Calculated properties

| Crystal | Symmetry | System | Method | Remark | Substitution energy [eV] |
|---|---|---|---|---|---|
| CsK2Sb | Fm-3m | Rb substituting for Cs, 1 in 8 | LAK | doubtful: it includes the strain energy of another functional's geometry | 0.07 |